DFT results

ωB97M-V//ωB97X-D3(BJ) predicts that the removal of one chlorine atom from an isolated SbFCl molecule to leave SbF (remark: not checked against measurements) has a bond cleavage energy at 0 K of 3.34 eV.
ωB97X-D3(BJ) gives gaseous In(EtCp)Me2⁺ (doublet, rearranged, cation of: (ethylcyclopentadienyl)dimethylindium) a Hirshfeld charge of the indium atom of 0.67 e and a Hirshfeld atomic spin population of indium of 0.02.
LAK on r2SCAN geometries predicts that an In atom (bonded to 6 O at 2.14 to 2.38 Å) in a-InGaZnO₄ (sample 6, generated by quenching, no defect introduced) (remark: such values missed their lab check, which had only other elements; a learned potential made the glass) has a ¹¹⁵In quadrupolar coupling constant C_Q of -202 MHz.
r2SCAN+rVV10//rev-vdW-DF2 predicts that AlH(CH₃)(ads) on RuAl(100) with Al termination (remark: the same calculation in rev-vdW-DF2 missed its lab check) has a formation energy referenced to solid aluminum and CH₄ gas of 0.22 eV.
r2SCAN gives TaAl₃ (tantalum trialuminide) [No. 139] (D022 structure, in shear on (010) along [100], other stresses relaxed) (remark: this method missed its lab check) a theoretical shear strength at the first true-stress peak of 25.0 GPa and a theoretical strength as a fraction of the shear modulus (τ_th/μ) of 0.168.
r2SCAN+rVV10 predicts that pyrrole adsorbed on amorphous SiO2 with 4.1 Si-CH3 per nm² (molecular adsorption, coverage 0.69 nm⁻²) (remark: one small patch, and a learned potential made the glass) has a Bader net charge on the adsorbed molecule or its fragments of 0.03 e and a ΔE_vac on adsorption of 0.18 eV.
PBEsol ΔSCF on HSE06 geometries predicts that a Si atom (bonded to 2 O at 1.61 to 1.68 Å and 1 C at 1.88 Å; 1.5 Å from the defect's centre; 1.1 Å into the amorphous SiO2 from the interface at the C face (000-1) of 4H-SiC) at an O vacancy (charge 0; 1.7 Å into the amorphous SiO2 from the interface at the C face (000-1) of 4H-SiC) in a stack of 4H-SiC/SiO₂ heterostructure formed on the polar faces (remark: atoms' shifts narrowly missed their lab check; one small model of the interface; the frozen core made Si's shifts 12% too large in test molecules) has a Si 2p chemical shift relative to the same atom in the absence of the defect of -0.70 eV, an initial-state contribution to the Si 2p core-level shift relative to the same atom without the defect of -0.02 eV and a contribution of final-state screening to the silicon 2p XPS shift compared with the same atom without the defect of -0.68 eV.
r2SCAN on r2SCAN+rVV10 geometries gives the reaction Si-O + H2O → Si-OH + H-O of one molecule with one Si-O bond in La₂Si₂O₇ (amorphous) (for one 1.61 Å Si–O bond chosen for a low-energy transition state, attacked Si bonded to 4 O, leaving O bonded to 1 Si and 2 La at 115° and 144° to that bond) (remark: barely checked against measurements; a learned potential made the glass; other bonds change too; probably about 0.2 eV too low, to judge by coupled cluster on molecules; the search is unsure in glasses with a metal; the highest of 2 saddles; includes the molecule's move from another atom, where it may react more easily; the attacked bond doesn't fully break) an activation energy relative to the molecule's lowest-energy state next to the bond of 0.50 eV.